tetragonal SO2F2 (space group #92)
functional: r2SCAN+D4
mass density: 2.31 g/cm³
E_hull (compound itself excluded from the hull): -81 meV per atom

HgS2O7 (space group P21)
functional: r2SCAN
mass density: 4.06 g/cm³
E_hull (compound itself excluded from the hull): 9 meV per atom
E_coh: 3.77 eV/atom

orthorhombic GdPt2 (space group #74)
functional: r2SCAN
mass density: 14.87 g/cm³
E_coh: 6.17 eV/atom
electronic density of states at the Fermi level N(E_F): 0.50 per eV per atom

orthorhombic CdFeTe2 (space group #26)
functional: r2SCAN+rVV10
mass density: 5.65 g/cm³
E_hull (compound itself excluded from the hull): 116 meV per atom
E_coh: 3.01 eV/atom